- NaCa2OsO6 (No. 14): r2SCANh formation energy -2.14 eV per atom
- RuNbO4 (Cmmm): DFT (r2SCAN) formation energy -2.05 eV per atom
- Hf2Zr2C3O (R-3m): DFT (r2SCAN) formation energy -1.53 eV per atom
- TaMo2O6 (No. 136): r2SCAN+rVV10 formation energy -2.42 eV per atom
- Ba3Cd2P4 (No. 12): r2SCAN+rVV10 formation energy -1.00 eV per atom
- SrPtCd4 (No. 187): DFT (r2SCAN) formation energy -0.38 eV per atom
- Sc5Ga2Sb2 (No. 64): DFT (r2SCAN) formation energy -0.90 eV per atom
- Y2Ni2Ga (Immm): DFT (r2SCAN) formation energy -0.55 eV per atom
- BaCr2O4 (No. 59): r2SCAN+U formation energy -2.61 eV per atom
- AgSnTe2 (No. 123): DFT (r2SCAN) formation energy -0.13 eV per atom
- Li3AgS2 (Ibam): r2SCAN+rVV10 formation energy -1.15 eV per atom
- Li2CdSn (No. 225): DFT (r2SCAN) formation energy -0.33 eV per atom
- MnCo3 (No. 59): DFT (r2SCAN) formation energy 0.07 eV per atom
- YZr4N4 (No. 12): DFT (r2SCAN) formation energy -1.74 eV per atom
- YMgGa3 (No. 63): DFT (r2SCAN) formation energy -0.53 eV per atom
- CuNbO3 (No. 12): r2SCAN+rVV10 formation energy -2.17 eV per atom
- Na3BaGe3 (No. 176): DFT (r2SCAN) formation energy -0.35 eV per atom
- CaBe2P2 (No. 164): DFT (r2SCAN) formation energy -0.86 eV per atom
- K2MnSe2 (Ibam): r2SCAN+rVV10 formation energy -1.29 eV per atom
- SrCaGe (No. 62): DFT (r2SCAN) formation energy -0.73 eV per atom
- Hf5O2N5 (C2/m): DFT (r2SCAN) formation energy -2.35 eV per atom
- PrZnSbO (No. 129): hybrid DFT (HSE06) formation energy -1.77 eV per atom
- Pd4Ag3 (No. 166): DFT (r2SCAN) formation energy -0.06 eV per atom
- Mn2FeGe3 (No. 65): DFT (r2SCAN) formation energy -0.08 eV per atom
- La3NiGa10 (Immm): r2SCAN+rVV10 formation energy -0.68 eV per atom
- defect chalcopyrite MnGa2Se4: DFT (r2SCAN) formation energy -0.79 eV per atom
- K2Zr2O5 (Pnna): DFT (r2SCAN) formation energy -3.07 eV per atom
- Ca2BN (No. 62): DFT (r2SCAN) formation energy -0.81 eV per atom
- BiSc5Se4 (No. 71): r2SCAN+rVV10 formation energy -1.60 eV per atom
- Tl2AlF5 (P4/mmm): DFT (r2SCAN) formation energy -2.92 eV per atom
- Tl6TeO6 (No. 148): r2SCAN+U formation energy -0.99 eV per atom
- CaY (R-3m): optB86b-vdW formation energy 0.05 eV per atom